Within DFT-HSE06, a neutral scandium vacancy (14-fold site) in rhombohedral Ga2RuSc4Mg [R-3m] (32-atom cell) is found to have an average DOS within approximately ±0.4 eV of the Fermi level of 0.381 states/eV per atom.

A neutral titanium-on-niobium antisite in trigonal NbTi3Zr2N6 [P3m1] (48-atom cell) was studied in DFT-HSE06 (remark: doubtful: the cells may differ in a second way, such as a distortion that only some of them made, so their differences needn't come from the stated change), where its average DOS within approximately ±0.4 eV of the Fermi level equals 0.314 states/eV per atom.